Calculations on gaseous GeF4(NH3) (name: amminetetrafluorogermanium) with ωB97M-V//ωB97X-D3(BJ) yield a Ge 4s contribution to the orbital occupied by the extra electron in the fragmented anion of 38 %, a F 2p contribution to the orbital occupied by the extra electron in the fragmented anion of 35 %, a Ge 4p contribution to the orbital occupied by the extra electron in the fragmented anion of 20 %, a portion of the attached electron's MO in the fragmented anion not spanned by the occupied free-atom shells of 5 % and a spatial extent (rms radius) of the excess-electron orbital in the fragmented anion of 1.7 Å.